Computed values

r²SCAN predicts that Br5 Cs3 Mn1 (I4/mcm) (remark: the magnetic order is undecided) has a largest atomic moment of 4.33 μB, a magnetisation of 0.00 T and a lead of parallel spins over the best other order of 0.0 meV per magnetic atom.
r2SCAN+rVV10 gives defect chalcopyrite ZnGa2S4(1 0 0) surface a surface energy of 0.77 J/m².
r²SCAN predicts that C5 N4 (I-4) has a volume of 6.0 Å³ per atom.
r2SCAN+rVV10 gives Heusler ScNi2Sn (Fm-3m) a magnetic moment of 0.00 μB per atom.
PBEsol, with HSE06's band energies gives Zr2N2Se (P63/mmc) a weighted hole mobility, the mobility times the density-of-states mass to the power 3/2 of 84 cm²/(V s) and a hole mobility in the basal plane, where the crystal is tetragonal, trigonal or hexagonal of 180 cm²/(V s).
r2SCAN+DMFT at 600 K with a U on the anions, paramagnetic, from the conductivity under 0.5 eV predicts that SmTi4N6 (C2/m) (double counting: following, bands: r2scan, kelvin: 600, wavelength: 633) has a plasma energy of the conductivity under 0.5 eV by DMFT of 2.95 eV.
r²SCAN gives CdAs2 (I4122) an electron-phonon coupling λ with 0.1 holes per atom in r2SCAN of 1.21, a logarithmic mean energy of the phonons that couple with 0.1 holes per atom in r2SCAN of 7.8 meV, a superconducting temperature by anisotropic theory with 0.1 holes per atom in r2SCAN of 8.7 K and a superconducting temperature with 0.1 holes per atom in r2SCAN of 8.4 K.
r2SCAN+rVV10 predicts that orthorhombic YAlO3(1 2 1) surface has an ionization energy of 6.70 eV.